First-principles data

compound; case; theory; remark; result
4H-SiC; carbon-site phosphorus complexed with silicon-site titanium, 4H polytype, charge 0, spin 1/2, on the quasi-cubic site of C and the quasi-cubic site of Si, about Cs symmetry; DD-PBE0 on HSE06 geometries; not fully relaxed; "total spin-up minus spin-down population of the C atoms 0.14 electrons; total spin-up minus spin-down population of the P atoms 0.03 electrons; total spin-up minus spin-down population of the Si atoms 0.17 electrons; total spin-up minus spin-down population of the Ti atoms 0.67 electrons"
diamond (C); tin-vacancy complex, charge 0, spin 1, about D3d symmetry; DD-PBE0 on HSE06 geometries; -; "total spin-up minus spin-down population of the C atoms 1.99 electrons; total spin-up minus spin-down population of the Sn atoms 0.01 electrons"